Calculated properties

According to MACE-MPA-0 (machine-learned potential), WS3 (space group Pm-3m, #221) (remark: doubtful: it includes the strain energy of another functional's geometry) has a relative energy vs. the P4/ncc polymorph of 197.0 meV per atom.

According to PBEsol, cubic WO3 has a relative energy vs. the P4/ncc polymorph of 18.37 meV per atom.

At the r2SCAN level, WSe3 (space group P4/nmm, #129) shows a relative energy vs. the P4/ncc polymorph of 275.4 meV per atom.